Computed values

Q: What does HSE06 give for an N dangling bond (backed by two Si) near the interface of nitrided SiO2 on Si0.75Ge0.25(110) strained to Si (d_int = 0.2 Å (in Si0.75Ge0.25, from interface #2)) (remark: one site in one model; one charge is only metastable; the defect moves or rebonds away from this site; this method failed its lab check on Si and SiC)?
A: The 0/-1 CTL relative to the Si0.75Ge0.25 VBM is 1.11 eV, the CTL (0/-1) depth below the Si0.75Ge0.25 CBM is -0.21 eV, the (0/-1) charge transition level above the a-SiO2 VBM is 5.01 eV and the EC − Et (0/-1, a-SiO2) is 2.46 eV.

Q: What does r2SCAN + T-matrix and Boltzmann transport give for a Sb_Ga center in monoclinic gallium oxide (Ga(oct) site, charge state 0, directional average) (remark: this method missed its lab check)?
A: The n_defect for a 10% reduction in κL at 300 K is 2.1e+19 cm⁻³ and the n_defect for a 50% reduction in κL at 300 K is 3.7e+20 cm⁻³.